First-principles data

trigonal SrY3Si8CN13 [P3, no. 143] / r²SCAN0 / formation energy -1.47 eV per atom
Mg7Cd2O9 [Immm] / r²SCAN / formation energy -2.53 eV per atom
orthorhombic Cs2TcO3F3 [Cmc2_1, no. 36] / r²SCAN+rVV10 / mass per unit volume 4.80 g/cm³ / energy relative to competing phases 21 meV per atom / crystal binding energy relative to isolated atoms 4.53 eV per atom
tetragonal VW4 [I4/mmm, no. 139], (110) slab / r²SCAN / workfunction 4.82 eV
monoclinic Ti3Nb2WO14 [C2/m, no. 12] / r²SCAN+rVV10 / shear modulus μ 55 GPa / Young's modulus 144 GPa
TiAg2Au [P2/m], (001) surface / r²SCAN / workfunction 4.30 eV
hexagonal YZnAsO [P6_3mc, no. 186] / the study of doping limits (r²SCAN+rVV10, against HSE06's band edges) / upper limit of the Fermi level under n-type doping, measured down from the CBM 0.77 eV / p-type Fermi-level pinning energy above the valence-band maximum -0.49 eV
Ba3Si4Te [Pnma] / r²SCAN / shear modulus μ 14 GPa / Young's modulus 36 GPa
tetragonal LiReAl2 [P4/mmm, no. 123] / r²SCAN / mean atomic volume 14.4 Å3/atom
MnAuHg [P4mm] / r²SCAN / net spin moment 0.00 μB per atom
triclinic ordered MgTe0.2Se0.6S0.2 [P1, no. 1] / r²SCAN / computed Eg^dir 3.19 eV
orthorhombic LiTa4B5 [Cmcm, no. 63] / r²SCAN / net spin moment 0.00 μB per atom
tetragonal Cu2CdGeO4 [I-42m, no. 121] / r²SCAN / mass per unit volume 6.15 g/cm³ / energy relative to competing phases 165 meV per atom / crystal binding energy relative to isolated atoms 4.05 eV per atom / total DOS at the Fermi energy 0.33 per eV per atom
rhombohedral BaGe2O3 [R32, no. 155] / r²SCAN / mass per unit volume 4.45 g/cm³ / energy relative to competing phases 253 meV per atom / crystal binding energy relative to isolated atoms 4.89 eV per atom
rhombohedral Pd2GaSn3 [R-3m, no. 166] / r²SCAN / formation energy -0.34 eV per atom
ScHfOs2 [Fm-3m], (310) surface / r²SCAN / workfunction 3.73 eV